Calculated properties

4H-silicon carbide, carbon–vacancy defect pair (C_Si–Vac_Si), most stable geometry for each charge state by DFT-HSE06 (remark: the spin is unsure; not checked against measurements) → change in charged-state formation energy at E_F = VBM, q = -2, hydrostatic ΔV/V = -1.5% -145 meV, change in charged-state formation energy at E_F = VBM, q = -2, hydrostatic ΔV/V = +1.5% 125 meV, E_form(ε_biax = -2%) − E_form(ε_biax = 0), (001) plane, q = -2, E_F = E_V -712 meV, E_form(ε_biax = +2%) − E_form(ε_biax = 0), (001) plane, q = -2, E_F = E_V 104 meV, E_form(ε = -1%) − E_form(ε = 0), uniaxial σ ∥ [100], q = -2, E_F = E_V, lowest-energy orientation -242 meV, E_form(ε = +1%) − E_form(ε = 0), uniaxial σ ∥ [100], q = -2, E_F = E_V, lowest-energy orientation -7 meV
cubic diamond (carbon), magnesium–vacancy defect pair (Mg_C–Vac_C), most stable geometry for each charge state by DFT-HSE06 (remark: the spin is unsure) → ΔE_f (q = 0) at a hydrostatic volume change ΔV/V_0 = -1.5% 267 meV, ΔE_f (q = 0) at a hydrostatic volume change ΔV/V_0 = +1.5% -271 meV, change in defect formation energy at -2% biaxial strain in the (001) plane, most favorable orientation, charge state 0 556 meV, change in defect formation energy at +2% biaxial strain in the (001) plane, most favorable orientation, charge state 0 -697 meV, ΔE_form (-1% strain, uniaxial stress ∥ [110], q = 0, most stable orientation) 118 meV, ΔE_form (+1% strain, uniaxial stress ∥ [110], q = 0, most stable orientation) -204 meV
m-hafnium oxide, strontium–tungsten defect pair (Sr_Hf–W_Hf), most stable geometry for each charge state by DFT-HSE06 (remark: the supercell may bias an open shell's anisotropy; not checked against measurements) → change in charged-state formation energy at E_F = VBM, q = -2, hydrostatic ΔV/V = -1.5% 245 meV, change in charged-state formation energy at E_F = VBM, q = -2, hydrostatic ΔV/V = +1.5% -219 meV, E_form(ε_biax = -2%) − E_form(ε_biax = 0), (001) plane, q = -2, E_F = E_V 537 meV, E_form(ε_biax = +2%) − E_form(ε_biax = 0), (001) plane, q = -2, E_F = E_V -495 meV, change in defect formation energy at -1% strain under uniaxial stress along [100], charge state -2, Fermi level at the VBM 148 meV, change in defect formation energy at +1% strain under uniaxial stress along [100], charge state -2, Fermi level at the VBM -152 meV
monoclinic zirconia (P2_1/c), chlorine–lanthanum defect pair (Cl_O–La_Zr), most stable geometry for each charge state by DFT-HSE06 (remark: not checked against measurements) → change in charged-state formation energy at E_F = VBM, q = +2, hydrostatic ΔV/V = -1.5% 355 meV, change in charged-state formation energy at E_F = VBM, q = +2, hydrostatic ΔV/V = +1.5% -398 meV, E_form(ε_biax = +2%) − E_form(ε_biax = 0), (001) plane, q = +2, E_F = E_V -642 meV, change in defect formation energy at -1% strain under uniaxial stress along [100], charge state +2, Fermi level at the VBM 94 meV, change in defect formation energy at +1% strain under uniaxial stress along [100], charge state +2, Fermi level at the VBM -104 meV
rhombohedral LaAlO3 (R-3c), N on O's site next to Si on Al's site, in its lowest form at each charge by DFT-HSE06 (remark: rough, as the host's stress is far from linear; the supercell may bias an open shell's anisotropy; not checked against measurements) → change in charged-state formation energy at E_F = VBM, q = +1, hydrostatic ΔV/V = -1.5% -45 meV, change in charged-state formation energy at E_F = VBM, q = +1, hydrostatic ΔV/V = +1.5% 43 meV, E_form(ε_biax = +2%) − E_form(ε_biax = 0), (001) plane, q = +1, E_F = E_V 174 meV, E_form(ε = -1%) − E_form(ε = 0), uniaxial σ ∥ [100], q = +1, E_F = E_V, lowest-energy orientation 32 meV, E_form(ε = +1%) − E_form(ε = 0), uniaxial σ ∥ [100], q = +1, E_F = E_V, lowest-energy orientation 16 meV
rutile tin dioxide (P4_2/mnm), indium–nitrogen defect pair (In_Sn–N_O), most stable geometry for each charge state by DFT-HSE06 (remark: the supercell may bias an open shell's anisotropy; not checked against measurements) → change in charged-state formation energy at E_F = VBM, q = +3, hydrostatic ΔV/V = -1.5% 210 meV, change in charged-state formation energy at E_F = VBM, q = +3, hydrostatic ΔV/V = +1.5% -227 meV, E_form(ε_biax = -2%) − E_form(ε_biax = 0), (001) plane, q = +3, E_F = E_V 277 meV, E_form(ε_biax = +2%) − E_form(ε_biax = 0), (001) plane, q = +3, E_F = E_V -389 meV, E_form(ε = -1%) − E_form(ε = 0), uniaxial σ ∥ [100], q = +3, E_F = E_V, lowest-energy orientation 1 meV, E_form(ε = +1%) − E_form(ε = 0), uniaxial σ ∥ [100], q = +3, E_F = E_V, lowest-energy orientation -67 meV